Computed values

| Crystal | System | Functional | Remark | Result |
|---|---|---|---|---|
| a-TiO2 (4.1 OH/nm²) | reaction Ru(acac)2(CO)2 → RuC12H14O6* (in which its C bonds to the surface's O; Ru(acac)2(CO)2 = bis(acetylacetonato)dicarbonylruthenium), 1.46 nm² supercell, gas pressure 10 Pa | transition-state theory on rev-vdW-DF2//r2SCAN+rVV10 | this method missed its lab check on sticking probabilities; a lower, reacted state exists; one patch of a glass that a learned potential made; the product can fall back, so it assumes a further step that takes 1 s; with estimated vibrations | common logarithm of the net per-site reaction rate in s⁻¹ at 150 °C, competition from other reactions ignored -15.1; common logarithm of the net per-site reaction rate in s⁻¹ at 250 °C, competition from other reactions ignored -15.6; common logarithm of the net per-site reaction rate in s⁻¹ at 350 °C, competition from other reactions ignored -15.9; common logarithm of the net per-site reaction rate in s⁻¹ at 450 °C, competition from other reactions ignored -16.1 |
| clean (111) surface of copper | reaction TiBr4 → TiBr3* + Br* at a full inhibitor layer of aniline (bound by aniline → C6H6N* + ½ H2; 5.4 per nm²), 1.48 nm² supercell, gas pressure 10 Pa | transition-state theory on r2SCAN+rVV10 | not checked against measurements; a surface atom is drawn up, over an unknown barrier; from a constrained structure, not a true saddle; includes a rearrangement of the surface; the inhibitors move aside, over an unknown barrier; the product can fall back, so it assumes a further step that takes 1 s; the top may be a constrained point on the way into the layer; the top of the way in, as none of the reaction's own was located; with estimated vibrations | common logarithm of the net per-site reaction rate in s⁻¹ at 250 °C, competition from other reactions ignored -23.5; common logarithm of the net per-site reaction rate in s⁻¹ at 400 °C, competition from other reactions ignored -18.3; common logarithm of the net per-site reaction rate in s⁻¹ at 550 °C, competition from other reactions ignored -15.6 |
| O-terminated TiN(111) with 1 ML O on the sites of the next N layer and H on 1/3 of the O atoms | reaction O-H* + Ru(cymene)(chd) → O-Ru(cymene)(chd·H)* (Ru(cymene)(chd) = (1,3-cyclohexadiene)(p-cymene)ruthenium), 0.93 nm² supercell, gas pressure 10 Pa | transition-state theory on rev-vdW-DF2//r2SCAN+rVV10 | this method missed its lab check on sticking probabilities; a higher saddle may lie on the way; crowded by its periodic images; the product can fall back, so it assumes a further step that takes 1 s | common logarithm of the net per-site reaction rate in s⁻¹ at 150 °C, competition from other reactions ignored -10.3; common logarithm of the net per-site reaction rate in s⁻¹ at 250 °C, competition from other reactions ignored -11.2; common logarithm of the net per-site reaction rate in s⁻¹ at 350 °C, competition from other reactions ignored -11.8; common logarithm of the net per-site reaction rate in s⁻¹ at 450 °C, competition from other reactions ignored -12.2 |
| a-HfO2 (6.7 OH/nm²) | reaction [C7H5O2]* + Hf(NMe2)4 → NMe2* + [C7H5O2]Hf(NMe2)3* (Hf(NMe2)4 = tetrakis(dimethylamido)hafnium) at a full inhibitor layer of benzoic acid (bound by PhCOOH + OH* → C7H5O2* + H2O; 5.0 per nm²), less one molecule per cell,, 1.19 nm² supercell, gas pressure 10 Pa | transition-state theory on optB88-vdW//r2SCAN+rVV10 | not checked against measurements; from a constrained structure, not a true saddle; one patch of a glass that a learned potential made; the final products' energy is unknown; with estimated vibrations | common logarithm of the net per-site reaction rate in s⁻¹ at 150 °C, competition from other reactions ignored -42.3; common logarithm of the net per-site reaction rate in s⁻¹ at 250 °C, competition from other reactions ignored -35.7; common logarithm of the net per-site reaction rate in s⁻¹ at 350 °C, competition from other reactions ignored -31.2 |